TiZrCa2Si2O10 (P-1, triclinic) by r2SCAN → ν of the strongest IR band 475 cm⁻¹, IIR of the strongest band 2452 km/mol, infrared intensity sum 18996 km/mol, ωLO,max 1029 cm⁻¹
Mn4LiO8 (P2_12_12_1, orthorhombic), at 600 kelvin by r²SCAN+U → cubic anharmonic force as a percentage of the harmonic force at classical thermal displacements 20, Γ_4ph as a percentage of Γ_total for heat-carrying phonons 4, wave-like tunneling share of κL in percent 12